First-principles data

| compound | system | functional | remark | net charge of the most stable defect state at EF − EV = 0 in bixbyite In₂O₃ [e] | equilibrium charge state (EF at the CBM of bixbyite-type In₂O₃) [e] |
|---|---|---|---|---|---|
| hydrogen-decorated oxygen vacancy close to the a-Al₂O₃/bixbyite-In₂O₃(001) interface | at a depth of 0.1 Å in amorphous Al₂O₃ from interface 1 | TASK | one site in one model; shallow levels aren't counted; the passivant doesn't stay bonded at the defect | 3 | 1 |